Computed values

Within PBEsol ΔSCF on r2SCAN+rVV10 geometries, a C atom (in C2H6N; bonded to 3 H and N; one of 2 alike) of the adsorbed product of the step SiMe3(NMe2) → SiMe3* + NMe2* on bare W(110) (coverage 0.88 per nm²) (remark: its lab check passed, but had no case like this; the product may have lower forms) is found to have a C 1s binding energy (referenced to the Fermi level, calibrated to one measured line) of 285.27 eV.

Within r2SCAN ΔSCF on r2SCAN+rVV10 geometries, a C atom (bonded to 3 H and Al; one of 2 alike) of intact adsorbed AlMe3 on dried amorphous SiO2, with strained, exposed Si and 1.4 free OH per nm² (coverage 0.69 per nm²) (remark: its lab check passed, but had no case like this; one small patch, and a learned potential made the glass; the surface is metastable, as it has a lower form; partly dissociated, with a bond stretched by over 18%; at best metastable, as a reacted form is lower) is found to have an EB(C 1s) (adsorbate-free surface E_vac = 0, calibrated to one experimental line) of 289.67 eV.

Within PBEsol ΔSCF on r2SCAN+rVV10 geometries, a C atom (bonded to H, 2 C and Hf; one of 10 alike) of intact adsorbed HfCp2Me2 on Mo(110)-(2×1) with 0.5 ML of O in threefold hollow sites (adsorbed at an areal density of 0.89/nm²) (remark: its lab check passed, but had no case like this; at best metastable, as a reacted form is lower; the hole is probably overscreened in this small cell; a charge-transfer final state, so the main line may lie higher) is found to have a C 1s binding energy (referenced to the Fermi level, calibrated to one measured line) of 285.34 eV.

Within PBEsol ΔSCF on r2SCAN+rVV10 geometries, a C atom (in C4H12N2Si; bonded to 3 H and N; C-N 1.46 Å; one of 2 alike) of reacted SiH2(NMe2)2 (split into C4H12N2Si (on O and Ru) and 2 × H (on Ru)) on Ru(0001) surface with a 1/4 ML p(2×2) oxygen adlayer in hcp hollow sites (adsorbed at an areal density of 0.99/nm²) (remark: its lab check passed, but had no case like this; other products may be lower; the hole is probably overscreened in this small cell) is found to have a C 1s binding energy (referenced to the Fermi level, calibrated to one measured line) of 285.37 eV.

Within HSE06 ΔSCF on r2SCAN+rVV10 geometries, a C atom (bonded to O and 2 C) of intact adsorbed hexafluoroacetylacetone (enol) on clean α-Al2O3(0001) (adsorbed at an areal density of 0.73/nm²) (remark: its lab check passed, but had no case like this; at best metastable, as a reacted form is lower; a bond of the surface opens) is found to have an EB(C 1s) (adsorbate-free surface E_vac = 0, calibrated to one experimental line) of 292.54 eV.

A C atom (in C5MoO5; bonded to O and Mo; C-O 1.14 Å, C-Mo 2.00 Å; one of 2 alike) of reacted Mo(CO)6 (split into C5MoO5 (on Ir and O) and CO (on Ir)) on Ir(111)-(2×2) with 0.25 ML of O in fcc sites (adsorbed at an areal density of 0.98/nm²) was studied in r2SCAN ΔSCF on r2SCAN+rVV10 geometries (remark: its lab check passed, but had no case like this; other products may be lower), where its C 1s binding energy (referenced to the Fermi level, calibrated to one measured line) equals 285.68 eV.

A C atom (bonded to 3 H and C) of intact adsorbed GaEt3 on bare C54-phase TiSi2(001) (adsorbed at an areal density of 0.64/nm²) was studied in RPBE ΔSCF on r2SCAN+rVV10 geometries (remark: its lab check passed, but had no case like this; the thin slab distorts; the surface is metastable, as it has a lower form; at best metastable, as a reacted form is lower), where its C 1s binding energy (referenced to the Fermi level, calibrated to one measured line) equals 285.04 eV.

Within HSE06 ΔSCF on r2SCAN+rVV10 geometries, a C atom (bonded to 3 H and N; one of 2 alike) of intact adsorbed HNMe2 on InGaZnO4 (amorphous, bare surface) (adsorbed at an areal density of 0.86/nm²) (remark: its lab check passed, but had no case like this; one small patch, and a learned potential made the glass) is found to have an EB(C 1s) (adsorbate-free surface E_vac = 0, calibrated to one experimental line) of 292.10 eV.

A C atom (bonded to 2 H, C and Cu) of gaseous (hexafluoroacetylacetonato)(vinyltrimethylsilane)copper (Cu(hfac)(vtms)) (isolated molecule) was studied in PBEsol ΔSCF on r2SCAN+rVV10 geometries (remark: its lab check passed, but lacked some of these elements), where its C 1s core ionization energy (vacuum-level reference, calibrated using one measured peak) equals 290.70 eV and its carbon 1s core-electron binding energy shift (ΔCEBE) from C bonded to 4 H in gaseous CH4 equals -0.13 eV.

A C atom (in C7H13N2Zr; bonded to 3 H and N; one of 2 alike) of the adsorbed product of the step N-Zr(C5H5)(NMe2)2* + NH3 → N-Zr(C5H5)(NH2)(NMe2)* + HNMe2 (earlier: ZrCp(NMe2)3 binds at N-H and loses NMe2 as HNMe2) on β-Si3N4(0001) with 6.0 NH2 and 6.0 NH per nm² (coverage 0.67 per nm²) was studied in HSE06 ΔSCF on r2SCAN+rVV10 geometries (remark: its lab check passed, but had no case like this; the product may have lower forms), where its EB(C 1s) (adsorbate-free surface E_vac = 0, calibrated to one experimental line) equals 289.73 eV.

A C atom (in CH3Al; bonded to 3 H and Al) of reacted AlMe3 (split into CH3Al (on F) and C2H6 (with no bond to the surface)) on fluorinated m-HfO2(-111) slab with 18.3 F atoms per nm² of surface (adsorbed at an areal density of 0.76/nm²) was studied in HSE06 ΔSCF on r2SCAN+rVV10 geometries (remark: its lab check passed, but had no case like this; the surface is metastable, as it has a lower form; other products may be lower), where its EB(C 1s) (adsorbate-free surface E_vac = 0, calibrated to one experimental line) equals 290.96 eV.

Within r2SCAN ΔSCF on r2SCAN+rVV10 geometries, a C atom (bonded to 3 H and Si; one of 3 alike) of intact adsorbed SiMe3(NMe2) on p(2×2) asymmetric-dimer reconstruction of clean Si(100) (adsorbed at an areal density of 0.85/nm²) (remark: its lab check passed, but had no case like this) is found to have an EB(C 1s) (adsorbate-free surface E_vac = 0, calibrated to one experimental line) of 289.69 eV.

Within PBEsol ΔSCF on r2SCAN+rVV10 geometries, a C atom (bonded to H and 2 C; C-C 1.38 to 1.40 Å) of gaseous benzotriazole (free molecule) is found to have a C 1s core ionization energy (vacuum-level reference, calibrated using one measured peak) of 290.64 eV and a carbon 1s core-electron binding energy shift (ΔCEBE) from C bonded to 4 H in gaseous CH4 of -0.19 eV.

Within r2SCAN ΔSCF on r2SCAN+rVV10 geometries, a C atom (bonded to 3 H and C; one of 4 alike) of gaseous neopentane (isolated molecule) is found to have a C 1s core ionization energy (vacuum-level reference, calibrated using one measured peak) of 290.27 eV, a carbon 1s core-electron binding energy shift (ΔCEBE) from C bonded to 4 H in gaseous CH4 of -0.57 eV, an initial-state component of the C 1s binding energy shift with respect to C coordinated by 4 H atoms in gaseous CH4 of 0.11 eV and a C 1s core-level shift minus its initial-state part, relative to C bonded to 4 H in gas-phase CH4 of -0.68 eV.

Within r2SCAN ΔSCF on r2SCAN+rVV10 geometries, a C atom (bonded to H, O and 2 C) of intact adsorbed iPrOH on bare NiSi(010), in the setting Pnma, whose b is the shortest axis (coverage 0.89 per nm²) (remark: its lab check passed, but had no case like this; the thin slab distorts; the surface is metastable, as it has a lower form) is found to have a C 1s binding energy (referenced to the Fermi level, calibrated to one measured line) of 287.16 eV.

A C atom (bonded to 2 H, C and Ga) of intact adsorbed GaEt3 on clean TiN(100) slab (adsorbed at an areal density of 0.86/nm²) was studied in PBEsol ΔSCF on r2SCAN+rVV10 geometries (remark: its lab check passed, but had no case like this; the hole is probably overscreened in this small cell), where its C 1s binding energy (referenced to the Fermi level, calibrated to one measured line) equals 284.72 eV.

A C atom (bonded to 3 H and C) of intact adsorbed EtCOOH on clean RuAl(110) slab (adsorbed at an areal density of 1.00/nm²) was studied in r2SCAN ΔSCF on r2SCAN+rVV10 geometries (remark: its lab check passed, but had no case like this), where its C 1s binding energy (referenced to the Fermi level, calibrated to one measured line) equals 284.63 eV.

A C atom (bonded to 3 H and C; one of 2 alike) of gaseous (diethylamino)trimethylsilane (SiMe3(NEt2)) (free molecule) was studied in RPBE ΔSCF on r2SCAN+rVV10 geometries, where its C 1s core ionization energy (vacuum-level reference, calibrated using one measured peak) equals 290.17 eV and its carbon 1s core-electron binding energy shift (ΔCEBE) from C bonded to 4 H in gaseous CH4 equals -0.68 eV.

Within PBEsol ΔSCF on r2SCAN+rVV10 geometries, a C atom (in C3H9Si; bonded to 3 H and Si; C-Si 1.88 Å) of the adsorbed product of the step SiMe3(NMe2) → SiMe3* + NMe2* on bixbyite In2O3 exposing an adsorbate-free (111) plane (adsorbed at an areal density of 0.56/nm²) (remark: its lab check passed, but had no case like this; the product may have lower forms) is found to have an EB(C 1s) (adsorbate-free surface E_vac = 0, calibrated to one experimental line) of 289.54 eV.

Within r2SCAN ΔSCF on r2SCAN+rVV10 geometries, a C atom (bonded to 2 H, O and C; one of 4 alike) of gaseous tetraethoxozirconium (Zr(OEt)4) (isolated molecule) (remark: its lab check passed, but lacked some of these elements) is found to have a C 1s core ionization energy (vacuum-level reference, calibrated using one measured peak) of 291.78 eV, a carbon 1s core-electron binding energy shift (ΔCEBE) from C bonded to 4 H in gaseous CH4 of 0.94 eV, an initial-state component of the C 1s binding energy shift with respect to C coordinated by 4 H atoms in gaseous CH4 of 1.75 eV and a C 1s core-level shift minus its initial-state part, relative to C bonded to 4 H in gas-phase CH4 of -0.81 eV.

Within r2SCAN ΔSCF on r2SCAN+rVV10 geometries, a C atom (in C9H24HfN3; bonded to 3 H and C; one of 3 alike) of the adsorbed product of the step Hf(NEtMe)4 → Hf(NEtMe)3* + NEtMe* on bare monoclinic ZrO2(-111) (coverage 0.75 per nm²) (remark: its lab check passed, but had no case like this; the product may have lower forms) is found to have an EB(C 1s) (adsorbate-free surface E_vac = 0, calibrated to one experimental line) of 289.96 eV.

Within PBEsol ΔSCF on r2SCAN+rVV10 geometries, a C atom (bonded to H, O and 2 C) of intact adsorbed iPrOH on bare Rh(111) (coverage 1.01 per nm²) is found to have a C 1s binding energy (referenced to the Fermi level, calibrated to one measured line) of 286.04 eV.

Within HSE06 ΔSCF on r2SCAN+rVV10 geometries, a C atom (in C3H8N; bonded to 2 H, N and C) of the adsorbed product of the step Hf(NEtMe)4 → Hf(NEtMe)3* + NEtMe* on bare wurtzite ZnO(10-10) (coverage 0.75 per nm²) (remark: its lab check passed, but had no case like this; the product may have lower forms) is found to have an EB(C 1s) (adsorbate-free surface E_vac = 0, calibrated to one experimental line) of 290.16 eV.

A C atom (in C5H5Ru; bonded to H, 2 C and Ru; one of 5 alike) of the adsorbed product of the step RuCp2 → Ru(C5H5)* + C5H5* on pristine Cu(111) (adsorbed at an areal density of 1.14/nm²) was studied in RPBE ΔSCF on r2SCAN+rVV10 geometries (remark: its lab check passed, but had no case like this; the product may have lower forms), where its C 1s binding energy (referenced to the Fermi level, calibrated to one measured line) equals 284.55 eV.

A C atom (bonded to H, 2 C and Y; C-C 1.41 Å, C-Y 2.72 Å; one of 6 alike) of gaseous tris(methylcyclopentadienyl)yttrium (Y(MeCp)3) (free molecule) was studied in RPBE ΔSCF on r2SCAN+rVV10 geometries (remark: its lab check passed, but lacked some of these elements), where its C 1s core ionization energy (vacuum-level reference, calibrated using one measured peak) equals 289.22 eV and its carbon 1s core-electron binding energy shift (ΔCEBE) from C bonded to 4 H in gaseous CH4 equals -1.62 eV.

Within r2SCAN ΔSCF on r2SCAN+rVV10 geometries, a C atom (bonded to 2 H, N and C; one of 4 alike) of gaseous tetrakis(ethylmethylamido)titanium (Ti(NEtMe)4) (free molecule) is found to have a C 1s core ionization energy (vacuum-level reference, calibrated using one measured peak) of 290.76 eV, a carbon 1s core-electron binding energy shift (ΔCEBE) from C bonded to 4 H in gaseous CH4 of -0.08 eV, an initial-state component of the C 1s binding energy shift with respect to C coordinated by 4 H atoms in gaseous CH4 of 1.09 eV and a C 1s core-level shift minus its initial-state part, relative to C bonded to 4 H in gas-phase CH4 of -1.17 eV.

A C atom (bonded to H and 2 C; one of 3 alike) of intact adsorbed benzene on pristine Co(0001) (adsorbed at an areal density of 1.19/nm²) was studied in RPBE ΔSCF on r2SCAN+rVV10 geometries (remark: its lab check passed, but had no case like this), where its C 1s binding energy (referenced to the Fermi level, calibrated to one measured line) equals 284.62 eV.

Within RPBE ΔSCF on r2SCAN+rVV10 geometries, a C atom (in C2H5Al; bonded to 2 H, C and Al) of reacted AlEt3 (split into C2H5Al (on Co and Si) and 2 × C2H5 (on Si)) on clean CoSi2(111) surface with Si–Co–Si trilayer termination (adsorbed at an areal density of 0.91/nm²) (remark: its lab check passed, but had no case like this; other products may be lower) is found to have a C 1s binding energy (referenced to the Fermi level, calibrated to one measured line) of 283.28 eV.

Within r2SCAN ΔSCF on r2SCAN+rVV10 geometries, a C atom (bonded to 3 H and P; one of 3 alike) of gaseous trimethylphosphine (PMe3) (isolated molecule) is found to have a C 1s core ionization energy (vacuum-level reference, calibrated using one measured peak) of 290.29 eV, a carbon 1s core-electron binding energy shift (ΔCEBE) from C bonded to 4 H in gaseous CH4 of -0.55 eV, an initial-state component of the C 1s binding energy shift with respect to C coordinated by 4 H atoms in gaseous CH4 of 0.40 eV and a C 1s core-level shift minus its initial-state part, relative to C bonded to 4 H in gas-phase CH4 of -0.95 eV.

Within PBEsol ΔSCF on r2SCAN+rVV10 geometries, a C atom (in CH3Ga; bonded to 3 H and Ga) of reacted GaMe3 (split into CH3Ga (on Al and N) and 2 × CH3 (on Al)) on clean AlN(10-10) slab (adsorbed at an areal density of 1.08/nm²) (remark: its lab check passed, but had no case like this; other products may be lower) is found to have an EB(C 1s) (adsorbate-free surface E_vac = 0, calibrated to one experimental line) of 289.57 eV.